Computed values

Crystal	Space group	System	Theory	Remark	Result
La₃Mg₂	No. 139	(1 0 5) surface	r²SCAN+rVV10	-	surface formation energy 0.93 J/m²
LaWBO6	P21	-	r²SCAN	-	heat of formation -2.91 eV atom⁻¹
Lu4Zr3O12	P-1	-	r²SCAN	-	G-modulus 80 GPa; Young's modulus E 209 GPa
Th2Zn17-type Y₂Fe₁₇	-	(101̄1) surface	r²SCAN	-	surface formation energy 1.90 J/m²
NbSe₂Cl₂	No. 2	Ru at the Se position	the study of a defect (r²SCAN+rVV10, against HSE06's band edges)	-	mid-gap defect formation energy in the most favourable chemical-potential limit 3.69 eV
BaCa₇Ti₈O₂₄	No. 119	(1 1 2) surface	r²SCAN	-	surface formation energy 1.43 J/m²
CoGaSn	No. 216	Ar interstitial defect	r²SCAN	-	binding energy of an extra argon atom to the host lattice -7.12 eV; relaxation volume of one Ar interstitial 28.1 Å3; M_tot(host cell + one Ar atom) − M_tot(host cell) 0.60 Bohr magnetons
clinopyroxene ZnSiO₃	-	Tc at the Si position	r²SCAN, against HSE06's band edges	-	depth of the donor charge transition level from the CBM 2.40 eV; acceptor level above the VBM 4.43 eV; deepest defect level measured from the nearest band edge 2.40 eV
Ni₂ZnGe₂	No. 164	(0001) surface, ISPIN = 1	r²SCAN	-	surface formation energy 1.12 J/m²
Zr₅C₃As₂	No. 166	-	r²SCAN	-	G-modulus 116 GPa; Young's modulus E 286 GPa
RhPd15B8	Cm	-	r²SCAN	-	density 9.77 g/cc; formation energy with respect to competing phases 1 meV atom⁻¹; cohesive energy 5.14 eV atom⁻¹; DOS at the Fermi level 0.27 per eV per atom
BiGaO3	R3c	neutral O vacancy, O-rich	r²SCAN+rVV10	-	defect formation energy 4.74 eV
Sr2CuAl7	P-4m2	-	revTPSS	-	total magnetic moment per atom 0.00 Bohr magnetons per atom
GeS₂F₁₂	No. 58	-	r²SCAN+rVV10	-	G-modulus 6 GPa; Young's modulus E 16 GPa
BaEr₂Te₄	No. 62	-	HSE	4f levels left out	calculated VBM–CBM gap 1.34 eV
Li₂BaAu	No. 160	-	r²SCAN+rVV10	-	elongation of the Wulff shape 1; Wulff shape flatness 1.084; relative area of the most exposed facet family in the Wulff construction 25 %; area-weighted mean surface energy from the Wulff construction 0.55 J/m²; energy of formation for a particle 5 nanometres in size -0.259 eV atom⁻¹; equilibrium morphology sphericity 0.97
MgPd2Ag	I4/mmm	-	r²SCAN	-	heat of formation -0.44 eV atom⁻¹
Fe₃CoAl₄	No. 123	double counting: fixed, kelvin: 600, wavelength: 633	r²SCAN+DMFT at 600 K with a fixed double counting	-	calculated paramagnetic-state gap in the dynamical mean-field theory calculation of optical properties 0.0 eV; R(633 nm) from DMFT 50 %; DMFT absorption coefficient at 633 nm 56.0 per μm; DMFT optical spectral weight below 0.5 eV relative to band theory 58 %; DMFT solar absorptance of a flat metal surface 47 %; light transmittance τv (metal film, thickness 10 nm, DMFT) 33 %
NaTiO(AsO₄)	No. 14	(1 0 0) surface	r²SCAN+rVV10	-	VBM depth below vacuum 7.71 eV
Zr2CN	R-3m	-	r²SCAN	-	density 6.88 g/cc; formation energy with respect to competing phases 7 meV atom⁻¹; cohesive energy 7.46 eV atom⁻¹; DOS at the Fermi level 0.25 per eV per atom
CaHgPb	P63/mmc	-	GGA-PBEsol	-	density 9.24 g/cc; formation energy with respect to competing phases 90 meV atom⁻¹; DOS at the Fermi level 0.60 per eV per atom
MgPdF₆	No. 148	-	HSE	-	calculated VBM–CBM gap 4.22 eV
SrLaAl₃O₇	No. 35	-	HSE	-	calculated VBM–CBM gap 6.10 eV
Gd₁₁Al₂₀SbO₄₈	No. 22	-	r²SCAN	the magnetic order is undecided	maximum atomic magnetic moment μ_max 6.87 Bohr magnetons; saturation magnetization 0.09 T; energy of the lowest non-ferromagnetic order relative to the ferromagnetic state -1 meV per magnetic atom